Simulation summary

[DFT-r2SCAN] SiC in P63mc, slip by 1/3[-12-10] on (10-10), between atomic planes 1.78 Å apart: magnitude of the slip vector = 3.075 Å
[DFT-r2SCAN] cubic BN (boron nitride) in F-43m, slip by 1/2[1-10] on the (111) plane, in the shuffle set, under 2% compressive biaxial strain in the plane: magnitude of the slip vector = 2.501 Å
[DFT-r2SCAN] RhAl in Pm-3m, slip by [001] on (110), under 2% compressive biaxial strain in the plane: magnitude of the slip vector = 2.919 Å
[DFT-r2SCAN] cubic Ag (silver) in Fm-3m, slip by 1/2[1-10] on the (111) plane: magnitude of the slip vector = 2.903 Å
[DFT-r2SCAN] cubic AlSb (aluminum antimonide) in F-43m, slip by 1/2[110] on the (001) plane, between atomic planes 1.54 Å apart: magnitude of the slip vector = 4.368 Å
[DFT-r2SCAN] cubic Pd (palladium) in Fm-3m, slip by 1/2[1-10] on the (111) plane: magnitude of the slip vector = 2.765 Å
[DFT-r2SCAN] hexagonal Os (osmium) in P6₃/mmc, slip by 1/3[1-100] on the (0001) plane, under 2% tensile biaxial strain in the plane: magnitude of the slip vector = 1.612 Å
[DFT-r2SCAN] hexagonal GaN (gallium nitride) in P6₃mc, slip by 1/3[-12-10] on the (10-10) plane, between atomic planes 1.84 Å apart, with 2×10²⁰ free electrons per cm³: magnitude of the slip vector = 3.184 Å
[DFT-r2SCAN] hexagonal ZnO (zinc oxide) in P6₃mc, slip by 1/3[-12-10] on the (10-10) plane, between atomic planes 0.93 Å apart, between its closer planes: magnitude of the slip vector = 3.236 Å
[DFT-r2SCAN] cubic GaP (gallium phosphide) in F-43m, slip by 1/6[11-2] on the (111) plane, in the glide set, under 2% tensile biaxial strain in the plane: magnitude of the slip vector = 2.270 Å
[DFT-r2SCAN] GeO2 in P42/mnm, slip by [001] on (010), between atomic planes 0.49 Å apart: magnitude of the slip vector = 2.870 Å
[DFT-r2SCAN] cubic GaSb (gallium antimonide) in F-43m, slip by 1/6[11-2] on the (111) plane, in the glide set, with 10×10²⁰ free electrons per cm³: magnitude of the slip vector = 2.504 Å